DFT results

We ran DFT (PBEsol) on GaAl<sub>2</sub>As<sub>2</sub>Sb (Imm2) and found that its mean atomic volume is 24.8 Å³/atom.